Computed values

Formula; Symmetry; Case; Theory; Remark; Result
OH-covered wurtzite CoO(0001) (5.7 bridging OH/nm²) as a model for the native oxide on Co; -; "MoCl5 adsorbed on a full inhibitor layer of acetic acid (bound by AcOH + OH* → C2H3O2* + H2O; 5.7 per nm²), less one molecule per cell,, simulation cell cross-section 1.40 nm²"; transition-state theory on rev-vdW-DF2//r²SCAN+rVV10; "not checked against measurements; it binds more strongly between the inhibitors; this method nearly closes the oxide's gap; with estimated vibrations"; "Arrhenius activation energy of molecular desorption at 400 °C 1.10 eV; log10 of the rate constant for non-dissociative desorption in s⁻¹ at 250 °C 6.4; log10 of the rate constant for non-dissociative desorption in s⁻¹ at 400 °C 8.8; log10 of the rate constant for non-dissociative desorption in s⁻¹ at 550 °C 10.3"
reaction Ru(Me-amd)* → Ru(CH3NC(CH2)NCH3)* + H* on Ru(10-11); -; Me-amd: N,N'-dimethylacetamidinate; harmonic transition-state theory on optB88-vdW//rev-vdW-DF2; the same calculation in rev-vdW-DF2 missed its lab check on barriers; "log10 of the forward rate constant in s⁻¹ at 200 °C 9.7; log10 of the forward rate constant in s⁻¹ at 300 °C 10.3; log10 of the forward rate constant in s⁻¹ at 400 °C 10.7; log10 of the site-normalized backward rate constant in s⁻¹ at unit coverages, 300 °C 6.6"
gas-phase ligand-exchange reaction SiHCl₃ + AlI₃ → SiHCl₂I + AlClI₂; -; -; ωB97M-V//ωB97X-D3(BJ); not checked against measurements; activation enthalpy at 298 K relative to the separated reactants on the singlet surface 55.5 kJ mol⁻¹
amorphous Ta₂O₅ surface with an OH density of 4.7 nm⁻²; -; reaction O-H* + hexyne → O-(hexyne·H)* (hexyne = 3-hexyne), A = 1.27 nm², P = 10 Pa; transition-state theory on HSE06-D3(BJ)//r²SCAN+rVV10; "r2SCAN+rVV10 missed its lab check on sticking probabilities; a lower path may exist; one patch of a glass that a learned potential made; the saddle may be that of another motion; the slab has a lower form"; "Arrhenius activation energy for reaction from the adsorbed state (250 °C) 1.60 eV; log10 k_fwd (k_fwd in s⁻¹, adsorbed reactant) at 250 °C -3.9; log10 kr (reverse reaction, kr in s⁻¹) at 250 °C -9.2; decadic logarithm of the reaction probability per incident molecule at 250 °C -11.2"
alpha-quartz SiO2; P3221; C on Si's site next to N on O's site, charge 0, C1 symmetry, local vibrational mode: the highest of 4, in a phonon gap; DFT (r2SCAN); its lab check passed, but had no case like this; "harmonic wavenumber 986 cm^-1; vibrational frequency in the harmonic approximation with the defect's C labelled as ¹³C rather than ¹²C 969 cm^-1; harmonic vibrational frequency with ¹⁸O substituted for ¹⁶O at an O site 1.40 Å from the defect C atom 981 cm^-1"
the Σ3 (774)/(558)[1-10] asymmetric tilt grain boundary in bcc Nb; -; -; RPBE; "not checked against measurements; the work of separation may be too high; may not be converged; may depend on the cell's size"; work of separation 3.25 J m⁻²
amorphous Si₂N₂O slab bearing NH₂ (1.7 nm⁻²), OH (3.4 nm⁻²) and NH (3.4 nm⁻²); -; reaction O-H* + GeH4 → O-GeH3* + H2, A = 1.18 nm², P = 10 Pa; transition-state theory on rev-vdW-DF2//r²SCAN+rVV10; "not checked against measurements; its edge-sharing tetrahedra may be unusually reactive; one patch of a glass that a learned potential made; the slab has a lower form"; log10 of the rate coefficient for desorption of the gaseous product in s⁻¹ at 250 °C 12.2
Si(110) surface with each topmost Si atom bonded to one H atom; -; "etch step (*Si)(*SiH)SiF2 + HF(g) + NH3(g) → (*SiH)SiF3 + *SiH + NH3(g) (HF breaking the Si-Si back bond, with NH3 as the proton's relay; once the site has reacted with 1 HF), supercell cross-section 1.25 nm²"; HSE06-D3(BJ)//r²SCAN+rVV10; r2SCAN+rVV10 missed its lab check on barriers; "activation barrier (from an intermediate) 0.13 eV; transition-state energy relative to the separated reactants -0.78 eV; reverse activation energy relative to the adsorbed products 1.24 eV; max(E_later − E_earlier) over all pairs of states on the reaction pathway, desorption included 0.27 eV"
bare (110) face of tungsten; -; "tetrakis(ethylmethylamido)hafnium adsorbed on a full inhibitor layer of butanal (bound by butanal → C4H7O* + ½ H2; 4.0 per nm²), A = 1.48 nm², P = 10 Pa"; transition-state theory on r²SCAN+rVV10; "not checked against measurements; with estimated vibrations"; log10(equilibrium coverage) of the molecularly adsorbed species at 250 °C, as a fraction of sites and with reactions neglected -10.3
baddeleyite-type HfO₂; -; Auᵢ center, total magnetic moment 0 μB for q = +3 and 1 μB for q = +2; DD-r²SCAN; "one charge is never the lowest (negative U); the host also self-traps holes; such values missed their lab check"; "Eem^vert (h⁺ capture, initial q = +2) 1.21 eV; Franck-Condon photoionization energy for hole release from charge +3 3.99 eV"
Si₃N₄ (amorphous, 4.3 NH₂ + 4.3 NH per nm²); -; "O atom (in C4H8O; bonded to C, and to Si of the surface) of reacted butanal (inserted into a surface Si-N bond), surface concentration Γ = 0.86 nm⁻²"; r²SCAN+rVV10; "one small patch, and a learned potential made the glass; the surface is metastable, as it has a lower form; other products may be lower"; "bond length d(O-C) 1.44 Å; bond length between adsorbate O and surface Si 1.67 Å; z coordinate relative to the highest non-hydrogen atom of the slab without adsorbate -0.6 Å"
the reaction Cu(P(CH3)3)(acac)(g) + 3/2 [Al(N(CH3)2)3]2(g) + 7/2 H2(g) → CuAl2(s) + Al(N(CH3)2)2(acac)(g) + P(CH3)3(g) + 7 HN(CH3)2(g); -; acac: acetylacetonate; rev-vdW-DF2; this method missed its lab check, putting depositions too far uphill; "reaction energy (electronic) 1.81 eV; reaction Gibbs energy at 200 °C with all gaseous species at partial pressures of 1 bar -0.78 eV; reaction Gibbs energy at 300 °C with all gaseous species at partial pressures of 1 bar -1.41 eV; reaction Gibbs energy at 400 °C with all gaseous species at partial pressures of 1 bar -2.01 eV"